Calculated properties

Within r²SCAN+rVV10, monoclinic Li2MgB4C4 (space group P2/c, No. 13) is found to have an enthalpy of formation of -0.34 eV/atom.
hexagonal Ta3C2N (space group P63/mmc, No. 194) was studied in r2SCAN meta-GGA, where its enthalpy of formation equals -0.89 eV/atom.
Within r²SCAN+D4, trigonal La4Bi2Te3 (space group P-3m1, No. 164) is found to have an enthalpy of formation of -1.51 eV/atom.
BaNiP (space group P63/mmc) was studied in r2SCAN meta-GGA, where its enthalpy of formation equals -0.86 eV/atom.
Within r2SCAN meta-GGA, Mo8Re4CdSb2 (space group I4/mmm) is found to have an enthalpy of formation of 0.09 eV/atom.
monoclinic Ba4Cu5Ag (space group P21/m, No. 11) was studied in r2SCAN meta-GGA, where its enthalpy of formation equals -0.03 eV/atom.
tetragonal V2O5 (space group P4/nmm, No. 129) was studied in r2SCAN meta-GGA, where its enthalpy of formation equals -2.44 eV/atom. Experimentally, V2O5 (Pmmn) has a formation enthalpy of -1600 kJ/mol (298 K).
Within r²SCAN+U, Ba2NiHfO6 (space group P-3m1) is found to have an enthalpy of formation of -2.64 eV/atom.
Within r²SCAN+rVV10, hexagonal Ac2CoSi (space group P-6m2, No. 187) is found to have an enthalpy of formation of -0.34 eV/atom.
L10 PdAg was studied in r²SCAN+rVV10, where its enthalpy of formation equals -0.06 eV/atom.
Within r2SCAN meta-GGA, orthorhombic Co3Sb (space group Cmcm, No. 63) is found to have an enthalpy of formation of 0.08 eV/atom.
orthorhombic Li4Ba6Mg2NF17 (space group Cmmm, No. 65) was studied in r2SCAN meta-GGA, where its enthalpy of formation equals -3.60 eV/atom.
K2Ni3C14Te4 (space group P6/m) was studied in r2SCAN meta-GGA, where its enthalpy of formation equals -0.19 eV/atom.
rhombohedral CsSc3Te4 (space group R-3m, No. 166) was studied in r2SCAN meta-GGA, where its enthalpy of formation equals -1.41 eV/atom.
Within r2SCAN meta-GGA, orthorhombic Ni8Ir18Au (space group Immm, No. 71) is found to have an enthalpy of formation of 0.05 eV/atom.
Within r²SCAN+rVV10, InBr (space group Cmcm) is found to have an enthalpy of formation of -0.74 eV/atom. Experimentally, it has a formation enthalpy of -175.3 kJ/mol, or -0.9084 eV/atom (298.15 K).